First-principles data

| formula | symmetry | system | theory | result |
|---|---|---|---|---|
| orthorhombic MnPd4Al | Cmmm | - | r²SCAN | mean Bader basin volume (Mn) 10.2 Å³; mean Bader basin volume (Pd) 17.8 Å³; mean Bader basin volume (Al) 6.3 Å³ |
| orthorhombic Dy2Ni2Al | Immm | - | r²SCAN | plasma frequency 3.89 eV; rms Fermi velocity 4.39 ×10⁵ m/s; resistivity times mean free path 15.1 ×10⁻¹⁶ Ω m²; lowest plasma frequency 2.75 eV; highest plasma frequency 4.86 eV; resistivity times mean free path along best axis 11.2 ×10⁻¹⁶ Ω m² |
| trigonal KMnSbI6 | P312 | Sb-121 Mossbauer data | r2SCAN+rVV10 | isomer shift against InSb (Sb) -8.53 mm/s; quadrupole coupling (Sb) 0.13 mm/s; field gradient Vzz (Sb) -0.31 ×10²¹ V/m²; field gradient's asymmetry (Sb) 0.06 |
| monoclinic Pd8Si2Bi | C2/m | - | r²SCAN | field gradient Vzz (Si) -0.88 ×10²¹ V/m²; field gradient's asymmetry (Si) 0.26; field gradient Vzz (Bi) -32.7 ×10²¹ V/m²; field gradient's asymmetry (Bi) 0.45; quadrupole coupling size (Bi) 334 MHz; highest NQR line (Bi) 54.7 MHz |
| monoclinic CuPdSe3 | P21/m | - | r²SCAN | states at the Fermi level 0.38 per eV per atom |
| orthorhombic TiPd2Pt | Amm2 | - | r²SCAN | interband ε2 (3 eV) 29; interband ε2 (5 eV) 6.8 |
| orthorhombic K2Na3TlO4 | Pnnm | - | r²SCAN | nearest neighbours (Tl–O) 2.15 Å; nearest neighbours (Na–O) 2.21 Å; nearest neighbours (K–O) 2.76 Å |
| rhombohedral Ce2CoRu3 | R-3m | - | r²SCAN | field gradient Vzz (Co) -3.65 ×10²¹ V/m²; field gradient's asymmetry (Co) 0.00; quadrupole coupling size (Co) 37.1 MHz; highest NQR line (Co) 7.95 MHz; field gradient Vzz (Ru) 11.0 ×10²¹ V/m²; field gradient's asymmetry (Ru) 0.77 |